compound, space group, case, method, electronic DOS in a window of about ±0.4 eV centered on the Fermi energy [states/eV per atom], electron spin polarization in an energy window around EF [%], total magnetic moment per cell [μ_B], maximum local spin moment [μ_B]
yttrium cobalt germanide Y2Co3Ge, "P63/mmc, hexagonal", "V_Ge⁰, 36-atom simulation cell", PBEsol, 1.162, -20.06, 3.813, 0.531